| formula | system | method | remark | segregation energy from a substitutional site in bulk Mo (negative if bound) [eV] |
|---|---|---|---|---|
| Zn at the Σ5 (210)/[001] symmetric tilt GB in body-centred cubic Mo | one Mo atom replaced by solute per 0.89 nm² of GB, 2.4 Å from the boundary plane | DFT (r2SCAN) | this method missed its lab check | -0.40 |